First-principles data

- silicon carbide (R-3m, No. 166): DFT-PBE m_e* 0.29 m0 [measured: SiC (phase not stated): electron mass 0.6 m_e]
- Ba2BiTaS6 (Fm-3m, No. 225): DFT (LDA) m_e* 0.58 m0
- ordered W0.25Mo0.75S2 (Pmm2, No. 25): DFT (LDA) (remark: doubtful) m_e* 0.72 m0
- ordered ZnTe0.25Se0.75 (P-43m, No. 215), pressure: 8 GPa: r2SCAN+D3(BJ) m_e* 0.17 m0
- trigonal Se (P3121), +2% uniaxial strain along [11-20], other dimensions held: r2SCAN+D3(BJ) m_e* 0.23 m0
- YScInN3 (Imm2): DFT-PBEsol m_e* 0.38 m0
- PbZnSSe (P3m1): r2SCAN+rVV10 m_e* 0.70 m0
- Ba2ZrTiO6 (Amm2, No. 38), under biaxial strain of -1.5% in the (001) plane: DFT-PBEsol m_e* 0.63 m0